Simulation summary

r2SCAN+rVV10 predicts that a surface Rh atom (bonded to 9 Rh, and to N of the adsorbate; 0.1 Å above the adsorbate-free surface's top heavy atom; one of 3 alike) beside the adsorbed product of the step N2H4 → NHNH2* + H* (N2H4 dissociates at a bond to H) on bare (111)-oriented rhodium surface (coverage = 1.01/nm2) (remark: the product may have lower forms) has a min. Rh-Rh bond distance of 2.64 angstrom, a longest Rh–Rh bond length of 2.74 angstrom and a Rh–N bond length to the adsorbate of 2.07 angstrom.